Computed values

C18H18O6Zn (space group C2) by r²SCAN+rVV10 -> minimum hydrogen–oxygen bond distance d_min 0.98 Å, minimum hydrogen–carbon bond distance d_min 1.08 Å, minimum carbon–oxygen bond distance d_min 1.26 Å, C–C nearest-neighbor distance 1.34 Å, minimum zinc–oxygen bond distance d_min 1.99 Å